Simulation summary

Q: What does DFT-r2SCAN give for a (112̄0)-oriented surface of hexagonal V₄SnC₂Se [P6̄m2, No. 187] (4.6 Å thick film)?
A: The vacuum work function is 4.3 eV.

Q: What does DFT-r2SCAN give for the (110) surface of Zr2Ni2In [Cmmm] (3.8 Å film)?
A: The vacuum work function is 3.6 eV.

Task: estimate the optB86b-vdW result for a (100)-oriented surface of tetragonal LaPtAuSi₂ [P4/nmm, No. 129] (12.9 Å thick film).
Answer: vacuum work function 4.3 eV

Q: What does DFT-HSE06 give for a (11-20) film of Sc2AsSe (about 10 Å thick ({110} on the underlying cubic axes), with Lu for the outermost Sc)?
A: The vacuum work function is 2.9 eV.